Calculations on the reaction Zr* + TaF5(g) → [1 Ta in Zr's place, with 1 F adsorbed]* + ZrF4(g) at a top Zr atom (originally bonded to 6 O) on adsorbate-free m-ZrO$_2$(-111) (1.33 nm² cell) with rev-vdW-DF2//r²SCAN+rVV10 (remark: not checked against measurements) yield a reaction energy of the conversion of -0.69 eV. Calculations on the reaction Y* + BBr3(g) → [1 B in Y's place]* + YBr3(g) at a top Y atom (originally bonded to 5 O) on bare bixbyite Y2O3(111) (1.94 nm² cell) with RPBE//r²SCAN+rVV10 (remark: not checked against measurements) yield a reaction energy of the conversion of 0.00 eV. Calculations on the reaction Zn* + MoF6(g) → [1 Mo in Zn's place, with 4 F adsorbed]* + ZnF2(g) at a top Zn atom (originally bonded to 3 O) on bare wz-ZnO(10-10) (1.34 nm² cell) with RPBE//r²SCAN+rVV10 (remark: not checked against measurements) yield a reaction energy of the conversion of -1.03 eV. Calculations on the reaction Hf* + GeCl4(g) → [1 Ge in Hf's place]* + HfCl4(g) at a top Hf atom (originally bonded to 6 O) on bare monoclinic HfO2(-111) (1.31 nm² cell) with rev-vdW-DF2//r²SCAN+rVV10 (remark: not checked against measurements) yield a reaction energy of the conversion of 2.34 eV. Calculations on the reaction Al* + SiF4(g) → [1 Si in Al's place, with 1 F adsorbed]* + AlF3(g) at a top Al atom (originally bonded to 3 O) on clean amorphous Al$_2$O$_3$ surface (1.11 nm² cell) with ωB97M-V//r²SCAN+rVV10 (remark: not checked against measurements; one patch of a glass that a learned potential made) yield a reaction energy of the conversion of -0.42 eV. With RPBE//r²SCAN+rVV10, we obtain for the reaction Sn* + TiCl4(g) → [1 Ti in Sn's place]* + SnCl4(g) at a top Sn atom (originally bonded to 5 O) on adsorbate-free rutile-type SnO$_2$(110) (1.29 nm² cell) (remark: not checked against measurements; sensitive to the slab's thickness) a reaction energy of the conversion of -0.93 eV. Calculations on the reaction La* + MoF6(g) → [1 Mo in La's place, with 3 F adsorbed]* + LaF3(g) at a top La atom (originally bonded to 6 O) on clean h-La$_2$O$_3$(0001) (1.20 nm² cell) with ωB97M-V//r²SCAN+rVV10 (remark: not checked against measurements) yield a reaction energy of the conversion of -4.73 eV. Calculations on the reaction Ti* + NbF5(g) → [1 Nb in Ti's place, with 1 F adsorbed]* + TiF4(g) at a top Ti atom (originally bonded to 5 O) on bare anatase TiO2(101) (1.55 nm² cell) with r²SCAN+rVV10 (remark: not checked against measurements) yield a reaction energy of the conversion of -0.77 eV. With r²SCAN+rVV10, we obtain for the reaction Ni* + Al(CH3)3(g) → [1 Al in Ni's place, with 1 CH3 adsorbed]* + Ni(CH3)2(g) at a top Ni atom (originally bonded to 5 O) on bare NiO(100) (1.38 nm² cell) (remark: not checked against measurements; another spin state is close in energy) a reaction energy of the conversion of -0.37 eV. Calculations on the reaction Mg* + GaCl3(g) → [1 Ga in Mg's place, with 1 Cl adsorbed]* + MgCl2(g) at a top Mg atom (originally bonded to 5 O) on clean MgO(100) (1.41 nm² cell) with rev-vdW-DF2//r²SCAN+rVV10 (remark: not checked against measurements) yield a reaction energy of the conversion of 0.47 eV. Calculations on the reaction In* + NbCl5(g) → [1 Nb in In's place, with 2 Cl adsorbed]* + InCl3(g) at a top In atom (originally bonded to 5 O) on clean bixbyite In$_2$O$_3$(111) (1.78 nm² cell) with RPBE//r²SCAN+rVV10 (remark: not checked against measurements) yield a reaction energy of the conversion of -3.29 eV. Calculations on the reaction Ca* + WF6(g) → [1 W in Ca's place, with 4 F adsorbed]* + CaF2(g) at a top Ca atom (originally bonded to 5 O) on bare CaO(100) (1.37 nm² cell) with r²SCAN+rVV10 (remark: not checked against measurements) yield a reaction energy of the conversion of -3.51 eV.